Computed values

ωB97M-V/SMD//B3LYP-D4 gives aqueous acid attack by H3O⁺ on cluster-modeled SiO2 (Si(OSiH3)F2-OSiH3) with hydrolytic Si-O bond rupture (etchant 1 mol dm⁻³, 1 additional explicit solvent water, associative mechanism) (remark: this method missed its lab check; with so few waters the barrier may be far off) a ΔG‡ at 25 °C (maximum rise in G from the reactants or any prior minimum) of 105.3 kJ mol⁻¹, a lg(k/s⁻¹) per bond from Eyring theory at 25 °C and c(etchant) = 1 mol/L of -5.7 and a per-bond log_10(k_TST/L mol⁻¹ s⁻¹) at 25 °C in the dilute limit of -5.7.
ωB97M-V/SMD//B3LYP-D4 gives the aqueous-phase hydrolysis of the Si-C linkage by H3O⁺ in the Si(OH)3-CH3 cluster representing a low-κ organosilicate dielectric (2 additional explicit waters, 1 M etchant, alternative (not the lowest) path, dissociative mechanism) (remark: this method missed its lab check; probably too high, as the hydronium must stay beside the bond) a ΔG‡ at 25 °C (maximum rise in G from the reactants or any prior minimum) of 170.6 kJ mol⁻¹.
r²SCAN-D4/SMD//B3LYP-D4 predicts that Ge(GeH3)(SiH3)2-H + H2O (aqueous Ge-H cleavage, SiGe cluster model) (direct mechanism in pure water, no adduct, 3 extra explicit H2O) (remark: this method missed its lab check; ωB97M-V's barriers for Ge and SiGe are far above those from measured etch rates) has a ΔG‡ at 25 °C (maximum rise in G from the reactants or any prior minimum) of 177.2 kJ mol⁻¹ and a lg(k/s⁻¹) per bond from Eyring theory in pure H2O at 25 °C of -18.3.
r²SCAN-D4/SMD//B3LYP-D4 predicts that the breaking in water of the molybdenum–oxygen bond of MoO2(OH)-OMoO2OH, a cluster mimicking MoO3, by NH2OH binding through its own oxygen (3 additional explicit H₂O, etchant at 1 mol L⁻¹, path starting with binding of the new group at the metal center) (remark: this method missed its lab check; the metal has fewer neighbors than in many solids, so may react far more easily than its film; the metal may hold too few waters; ωB97M-V's barriers on metals are below measured ones; forms with a further bridge, which can be much lower, were left out) has a ΔG‡ at 25 °C (maximum rise in G from the reactants or any prior minimum) of 36.1 kJ mol⁻¹ and a lg(k/s⁻¹) per bond from Eyring theory at 25 °C and c(etchant) = 1 mol/L of 6.5.
ωB97M-V/SMD//B3LYP-D4 predicts that the cleavage of the Si–N bond by H3PO4 in water for the SiF3-NHSi(CH3)3 cluster model of SiCN (with 3 extra explicit water molecules and 1 M etchant, via an associative route other than the lowest route identified) (remark: this method missed its lab check; rough, as a constrained structure stands in for a saddle; ωB97M-V's Si-N barriers are far below those from measured etch rates) has a ΔG‡ at 25 °C (maximum rise in G from the reactants or any prior minimum) of 63.5 kJ mol⁻¹.
ωB97M-V/SMD//B3LYP-D4 predicts that NH2O⁻-induced Si–Si cleavage of SiH(OH)2-SiH3 in water (cluster model for Si) (explicit solvation by 3 further H2O, 1 mol dm⁻³ etchant, by an associative mechanism) (remark: this method missed its lab check) has a ΔG‡ at 25 °C (maximum rise in G from the reactants or any prior minimum) of 32.0 kJ mol⁻¹ and a lg(k/s⁻¹) per bond from Eyring theory at 25 °C and c(etchant) = 1 mol/L of 7.2.
DLPNO-CCSD(T)/CBS//B3LYP-D4 plus ωB97M-V/SMD solvation predicts that the aqueous oxidation of the Si-H bond of SiH3-H by H2O2 with F⁻ (3 extra waters included explicitly, relative to the preassociated etchant at 1 M, multistep oxidation path) (remark: this method missed its lab check) has a ΔG‡ at 25 °C (maximum rise in G from the reactants or any prior minimum) of 117.8 kJ mol⁻¹ and a log10(k_Eyring/s⁻¹) per bond at 25 °C with 1 mol/L pre-associated etchant of -7.8.
r²SCAN-D4/SMD//B3LYP-D4 predicts that the aqueous cleavage of the B-F bond of [BF3-F]⁻ by water (helped by HF) (3 further explicit waters, etchant at 1 mol/L, direct path with no adduct) (remark: this method missed its lab check) has a ΔG‡ at 25 °C (maximum rise in G from the reactants or any prior minimum) of 134.0 kJ mol⁻¹ and a lg(k/s⁻¹) per bond from Eyring theory at 25 °C and c(etchant) = 1 mol/L of -10.7.
ωB97M-V/C-PCM//B3LYP-D4 gives Si–O bond cleavage in Si(OH)F2-OSiH3 (a cluster model of SiO2) by F⁻ in aqueous solution (explicit solvation by 4 further H2O, 1 mol dm⁻³ etchant, by an associative mechanism) (remark: this method missed its lab check) a ΔG‡ at 25 °C (maximum rise in G from the reactants or any prior minimum) of 63.4 kJ mol⁻¹ and a lg(k/s⁻¹) per bond from Eyring theory at 25 °C and c(etchant) = 1 mol/L of 1.7.
ωB97M-V/SMD//B3LYP-D4 gives the aqueous cleavage of the Si-N bond of Si(NHSiH3)3-NH2 (a cluster model of silicon nitride) by water (helped by H3PO4) (3 further explicit waters, etchant at 1 mol/L, an alternative to the lowest path found, associative path) (remark: this method missed its lab check; ωB97M-V's Si-N barriers are far below those from measured etch rates) a ΔG‡ at 25 °C (maximum rise in G from the reactants or any prior minimum) of 34.3 kJ mol⁻¹.
ωB97M-V/SMD//B3LYP-D4 predicts that the aqueous, acetic acid-promoted hydrolysis of the Si–N linkage of the silicon nitride cluster Si(NH2)3–N(SiH3)2 (with 3 extra explicit water molecules and 1 M etchant, via an associative route other than the lowest route identified) (remark: this method missed its lab check; ωB97M-V's Si-N barriers are far below those from measured etch rates) has a ΔG‡ at 25 °C (maximum rise in G from the reactants or any prior minimum) of 60.6 kJ mol⁻¹.
r²SCAN-D4/SMD//B3LYP-D4 predicts that the cleavage of the Al–N bond by HF in water for the AlCl2(H2O)-NHAl(OH)2(H2O) cluster model of AlN (3 additional explicit H₂O, etchant at 1 mol L⁻¹, path starting with binding of the new group at the metal center) (remark: this method missed its lab check; the metal has fewer neighbors than in many solids, so may react far more easily than its film; the metal may hold too few waters; ωB97M-V's barriers on metals are below measured ones; forms with a further bridge, which can be much lower, were left out) has a ΔG‡ at 25 °C (maximum rise in G from the reactants or any prior minimum) of 57.0 kJ mol⁻¹ and a lg(k/s⁻¹) per bond from Eyring theory at 25 °C and c(etchant) = 1 mol/L of 2.8.